GGA-PBE gives η-Sn₄Au in No. 68 a ΔEf of -0.1 eV per atom. When Sn4Au (η, Aea2) is measured, the formation enthalpy is -38.7 kJ/mol (273 K).

GGA-PBEsol predicts that GaLiSeS in No. 8 has an atomic volume of 21 Å^3/atom.

GGA-PBE gives a (010) film of MnCoP₂ (~10 Å thick, indexed on the ordered crystal's axes, outermost P replaced by Sb) an E_vac − EF of 4.4 eV.

GGA-PBEsol gives Ga_Si in Mg₂GeSiN₄ in No. 7 (1-in-4 replacement) a net μ_spin per cell of 0.929 Bohr magnetons and a maximum local spin moment of 0.127 Bohr magnetons.

PBE+D2 gives the zinc-blende gallium mononitride (110) surface in No. 216 (11.0 Å thin film) (remark: doubtful: it includes the strain energy of another functional's geometry) a specific surface energy of 2.4 J m-2.

PET-OMAD-S+D3(BJ) (machine-learned potential) predicts that Sn₂Ge₂S₇Se in No. 156 has an atomic volume of 20 Å^3/atom.

r²SCAN gives KSb₂ in No. 12 an atomic volume of 39 Å^3/atom.

GGA-PBE predicts that TiZr₂HfN₂ in No. 38 has a unit-cell edge length a of 3.229 Å, a b lattice parameter of 7.685 Å, a length of lattice vector c of 7.298 Å, a ρ of 8.009 g/cc, a mean nearest-neighbour distance of 2.187 Å and a minimum nearest-neighbour distance of 2.121 Å.

r2SCAN+D3(BJ) predicts that Mo₂W₂Se₇Te in No. 8 has a calculated largest gap near EF of 0.997 eV and a calculated energy separation between the highest filled and lowest empty states of 0.997 eV.

r²SCAN predicts that Zr_Bi in NbBiK₂O₆ in No. 225 (1-in-4 replacement) (remark: doubtful) has a net μ_spin per cell of 0.328 Bohr magnetons and a maximum local spin moment of 0.027 Bohr magnetons.

GGA-PBE predicts that a (101) film of NiRu (~8 Å slab cut parallel to {111} of the cubic parent structure, with Al occupying the outermost Ni sites) has a DOS within ~0.2 eV of EF of 1.227 states/eV per atom.

LDA predicts that the (100) surface of SnPbGe2 in Pmn21 (4.4 Å film) (remark: doubtful: it includes the strain energy of another functional's geometry) has a specific surface energy of 0.7 J m-2.

GGA-PBEsol predicts that the MoHfO₅ (010) surface in No. 8 (5.7 Å thin film) has a CBM depth below vacuum of 4.6 eV.

PBE+D3(BJ) gives AlGaNAs in No. 25 a DOS within ~0.4 eV of EF of 0.153 states/eV per atom.

r2SCAN+rVV10 gives Cl_O (next to 3 Sn) in SnHfO₄ in No. 164 (1-in-16 replacement) (remark: doubtful: it includes the strain energy of another functional's geometry) a substitution energy of 2.7 eV.

PBE+D3 predicts that a neutral S-on-Se antisite in Cd2SSe in R3m (28-atom cell) has a calculated largest gap near EF of 0.762 eV and a calculated energy separation between the highest filled and lowest empty states of 0.762 eV.

GGA-PBEsol gives a sheet of SnBi2Te4 a valence band maximum below the vacuum level of 5.1 eV.

GGA-PBE gives the BC8 elemental silicon (110) surface (H-passivated thin film, t = 11.8 Å) a surface energy referenced to the bulk and molecular H₂ of 0.097 J m-2.

MACE-MPA-0 (machine-learned potential) gives SrCd2PSb in P3m1 a ΔEf of -0.5 eV per atom.

LDA predicts that PdP2 in C2/c has a largest normal-mode wavenumber at the simulation cell's Brillouin-zone center of 465.1 1/cm.

PBE+D3 gives Ba_Sr in cubic strontium difluoride in No. 225 (1-in-8 replacement) (remark: doubtful: it includes the strain energy of another functional's geometry) a substitution energy of 0.3 eV.

GGA-PBEsol predicts that RbTlCl3 in Fm-3m has an atomic volume of 33 Å^3/atom.

HSE predicts that In₃P₂Sb in No. 119 has a calculated energy band gap of 0.6 eV.

PET-MAD-S 1.6 (machine-learned potential) gives In_Hg in ZnHgCdTe₃ in No. 156 (1 in every 4, with -2.4% equibiaxial strain parallel to (0001) in the ordered crystal's frame) a substitution energy of -0.5 eV.